Simulation summary

| formula | space group | case | experimental value | method | remark | result |
|---|---|---|---|---|---|---|
| GaAl5P6 | Cm, No. 8 | - | - | PBEsol | - | calculated widest gap near the Fermi level 1.852 eV; calculated gap between filled and empty levels 1.852 eV |
| Zn2SSe | P3m1, No. 156 | neutral Zn-site vacancy (V_Zn) (site 4 of 6), 48-atom cell | - | LDA | - | calculated widest gap near the Fermi level 1.527 eV; calculated gap between filled and empty levels 0.000 eV |
| W2S3Se | Pmm2 | neutral S-on-Se antisite, 24-atom cell | - | HSE06 | doubtful: the step to a band edge, which was taken from another method's bands, may not hold here | calculated widest gap near the Fermi level 1.481 eV; calculated gap between filled and empty levels 1.481 eV |
| Sn3S2Se4 | - | nanosheet | - | HSE06 | - | calculated widest gap near the Fermi level 1.646 eV; calculated gap between filled and empty levels 1.646 eV |
| YSi2NbO8 | I-4m2, No. 119 | Ga substituting for Si (Ga_Si) (site 1 of 2), 25% Ga | - | HSE06 | - | calculated widest gap near the Fermi level 3.317 eV; calculated gap between filled and empty levels 0.000 eV; net spin moment of the cell 1 μB; largest spin moment on one atom 0.134 μB |
| TiSn3S8 | R-3m, No. 166 | - | - | BLYP | - | calculated widest gap near the Fermi level 0.510 eV; calculated gap between filled and empty levels 0.510 eV |
| hexagonal GeO2 | - | Bi substituting for Ge (Bi_Ge), 16.7% Bi | undoped GeO2 (hexagonal, quartz type, P3121): band gap = 6.6 eV | HSE06 | - | calculated widest gap near the Fermi level 2.537 eV; calculated gap between filled and empty levels 1.555 eV; net spin moment of the cell 1 μB; largest spin moment on one atom 0.295 μB |
| PbTi2SnO6 | P4mm, No. 99 | - | - | HSEsol | - | calculated widest gap near the Fermi level 1.909 eV; calculated gap between filled and empty levels 1.909 eV |